First-principles data

compound & system & functional & remark & lattice thermal conductivity at 300 K with defect scattering from the mass difference only [W/m-K] & lattice thermal conductivity κ$_{L}$ at 300 K including only the force-constant perturbation of the defect [W/m-K] \\
\hline
3C-SiC & $\mathrm{Sn_{Si}}$ center, defect conc. 1E20/cm³, charge 0 & HSE06 (partly with r2SCAN force constants) + T-matrix and Boltzmann transport & the same calculation in r2SCAN missed its lab check; may not be converged in the phonon mesh; from a small supercell, whose images affect the defect strongly & 215 & 419 \\